Computed values

According to HSE06, on the structure from r2SCAN+rVV10, of the electrons alone, at long wavelengths, Hf4Zr6Ir9AuGe2Sb8 [Cm] has an optical birefringence from the HSE06 hybrid functional of 0.007 and a n (HSE06) of 3.740.